DFT results

An Ag atom occupying a vanadium lattice site (Ag$_\text{V}$) (12-fold site) in V$_5$S$_4$ in I4/m (1 in 15) was studied in PBEsol+DMFT, where its largest lasting moment of a d shell in the paramagnet equals 0.327 μB and its largest instantaneous moment of a d shell equals 1.913 μB.
Within PBEsol+DMFT, a Nb atom occupying a vanadium lattice site (Nb$_\text{V}$) in Hf$_2$TiV$_2$S$_{10}$ in P-3m1 (1 in 6) is found to have a largest lasting moment of a d shell in the paramagnet of 1.147 μB and a largest instantaneous moment of a d shell of 2.023 μB.
Within PBEsol+DMFT, a Mn atom occupying a Mg lattice site (Mn$_\text{Mg}$) in cubic Mg$_3$N$_2$ (1 in 24) is found to have a largest lasting moment of a d shell in the paramagnet of 4.699 μB and a largest instantaneous moment of a d shell of 4.731 μB.
Within PBEsol+DMFT, CoCu2Al4 in R-3m is found to have a largest lasting moment of a d shell in the paramagnet of 0.381 μB and a largest instantaneous moment of a d shell of 1.411 μB.
Ti$_3$Sn in Pm-3m was studied in PBEsol+DMFT, where its largest lasting moment of a d shell in the paramagnet equals 0.364 μB and its largest instantaneous moment of a d shell equals 1.698 μB.
Within PBEsol+DMFT, Fe3IrAl4 in P4/mmm is found to have a largest lasting moment of a d shell in the paramagnet of 0.658 μB, a largest instantaneous moment of a d shell of 1.744 μB and a mass enhancement of the quasiparticles of 1.680.
Within PBEsol+DMFT, Li$_{14}$MnCuO$_9$ in P3 is found to have a largest lasting moment of a d shell in the paramagnet of 4.665 μB and a largest instantaneous moment of a d shell of 4.698 μB.
The (100) facet of SrLaCo in Cmcm (7.8 Å film) was studied in PBEsol+DMFT, where its largest lasting moment of a d shell in the paramagnet equals 0.332 μB, its largest instantaneous moment of a d shell equals 1.445 μB and its mass enhancement of the quasiparticles equals 1.309.
An O atom occupying a Cl lattice site (O$_\text{Cl}$) (next to 1 Mn) in Rb$_2$MnCl$_4$ in I4/mmm (1 in 16) was studied in PBEsol+DMFT, where its largest lasting moment of a d shell in the paramagnet equals 4.860 μB and its largest instantaneous moment of a d shell equals 4.873 μB.
Within PBEsol+DMFT, Zr3Co8Ni in Cm is found to have a largest lasting moment of a d shell in the paramagnet of 0.521 μB and a largest instantaneous moment of a d shell of 1.527 μB.
Within PBEsol+DMFT, a neutral Ca monovacancy (V$_\text{Ca}$) in Ca$_2$Pd$_2$Cu$_4$P$_5$ in I4/mmm (26-atom cell) is found to have a largest lasting moment of a d shell in the paramagnet of 0.025 μB and a largest instantaneous moment of a d shell of 0.725 μB.
Fe$_7$Ga$_3$ in C2/m was studied in PBEsol+DMFT, where its largest lasting moment of a d shell in the paramagnet equals 1.886 μB and its largest instantaneous moment of a d shell equals 2.382 μB.
A neutral vanadium-on-Mg antisite in Mg$_3$VO$_4$ in Pm-3m (32-atom cell) was studied in PBEsol+DMFT, where its largest lasting moment of a d shell in the paramagnet equals 2.909 μB and its largest instantaneous moment of a d shell equals 2.987 μB.
Mg$_2$Co$_2$Si in P4/mbm was studied in PBEsol+DMFT, where its largest lasting moment of a d shell in the paramagnet equals 0.160 μB, its largest instantaneous moment of a d shell equals 1.316 μB and its mass enhancement of the quasiparticles equals 1.348.
A Cr atom occupying an Ag lattice site (Cr$_\text{Ag}$) in delafossite AgAlO$_2$ in R-3m (25% Cr) was studied in PBEsol+DMFT, where its largest lasting moment of a d shell in the paramagnet equals 4.615 μB and its largest instantaneous moment of a d shell equals 4.658 μB.
Nb$_2$Sb$_{12}$Te$_{21}$ in R-3 (far pair) was studied in PBEsol+DMFT, where its largest lasting moment of a d shell in the paramagnet equals 1.765 μB and its largest instantaneous moment of a d shell equals 2.349 μB.
Nb substituting for Ti (next to 8 Al and 4 Ti) in Ti3InAl2 in P4/mmm (1 in 12) was studied in PBEsol+DMFT, where its largest lasting moment of a d shell in the paramagnet equals 0.341 μB and its largest instantaneous moment of a d shell equals 1.733 μB.
The (110) surface of La2CrGa6 in Fm-3m (6.3 Å film) was studied in PBEsol+DMFT (remark: not the ground state), where its largest lasting moment of a d shell in the paramagnet equals 4.438 μB and its largest instantaneous moment of a d shell equals 4.511 μB.
A neutral Mn vacancy in H2MnAsO5 in C2/c (36-atom cell) was studied in PBEsol+DMFT (remark: not the ground state), where its largest lasting moment of a d shell in the paramagnet equals 2.985 μB and its largest instantaneous moment of a d shell equals 3.173 μB.
Ti$_3$MoRuCo in P4mm was studied in PBEsol+DMFT, where its largest lasting moment of a d shell in the paramagnet equals 0.262 μB and its largest instantaneous moment of a d shell equals 1.756 μB.
The (11-20) surface of Ru3Ir3Co in R3m (4.0 Å film) was studied in PBEsol+DMFT, where its largest lasting moment of a d shell in the paramagnet equals 0.978 μB, its largest instantaneous moment of a d shell equals 1.707 μB and its mass enhancement of the quasiparticles equals 1.590.
Nb on a lattice site (Nb$_\text{Pt}$) in Pt (6.25% Nb) was studied in PBEsol+DMFT, where its largest lasting moment of a d shell in the paramagnet equals 0.000 μB and its largest instantaneous moment of a d shell equals 1.694 μB.
FeGa$_3$ in P4$_2$/mnm was studied in PBEsol+DMFT, where its largest lasting moment of a d shell in the paramagnet equals 0.078 μB and its largest instantaneous moment of a d shell equals 1.638 μB.
Within PBEsol+DMFT, a neutral Sn-on-Pt antisite (Sn$_\text{Pt}$) (8-fold site) in Pt$_2$Ni$_3$Sn$_4$ in P3m1 (36-atom cell) is found to have a largest lasting moment of a d shell in the paramagnet of 0.070 μB and a largest instantaneous moment of a d shell of 0.974 μB.
The (001) facet of Fe$_3$Co$_2$ in I4/mmm (7.0 Å film) was studied in PBEsol+DMFT, where its largest lasting moment of a d shell in the paramagnet equals 2.735 μB and its largest instantaneous moment of a d shell equals 2.878 μB.
Within PBEsol+DMFT, a neutral O monovacancy (v$_\text{O}$) (site 3 of 3) in Rb$_2$LiVO$_4$ in Cmc2$_1$ (32-atom cell) is found to have a largest lasting moment of a d shell in the paramagnet of 0.772 μB and a largest instantaneous moment of a d shell of 1.500 μB.
Cr$_3$W$_3$B$_8$ in P-1 was studied in PBEsol+DMFT, where its largest lasting moment of a d shell in the paramagnet equals 0.428 μB, its largest instantaneous moment of a d shell equals 1.988 μB and its mass enhancement of the quasiparticles equals 1.300.
Within PBEsol+DMFT, V$_5$CrPd$_2$ in P-4m2 is found to have a largest lasting moment of a d shell in the paramagnet of 0.998 μB, a largest instantaneous moment of a d shell of 2.301 μB and a mass enhancement of the quasiparticles of 1.523.
Within PBEsol+DMFT, the (100) facet of Co$_2$PdSi$_2$ in P4/mbm (6.6 Å film) is found to have a largest lasting moment of a d shell in the paramagnet of 0.568 μB, a largest instantaneous moment of a d shell of 1.484 μB and a mass enhancement of the quasiparticles of 1.762.
Ti$_2$TaSi$_5$Ge in P1 was studied in PBEsol+DMFT, where its largest lasting moment of a d shell in the paramagnet equals 0.077 μB, its largest instantaneous moment of a d shell equals 1.632 μB and its mass enhancement of the quasiparticles equals 1.071.
Within PBEsol+DMFT, Fe$_3$Pd$_4$Ni$_2$ in C2/m is found to have a largest lasting moment of a d shell in the paramagnet of 2.860 μB and a largest instantaneous moment of a d shell of 2.981 μB.
Sn substituting for Co in CoPt3 in Pm-3m (1 in 8) was studied in PBEsol+DMFT, where its largest lasting moment of a d shell in the paramagnet equals 1.780 μB and its largest instantaneous moment of a d shell equals 1.983 μB.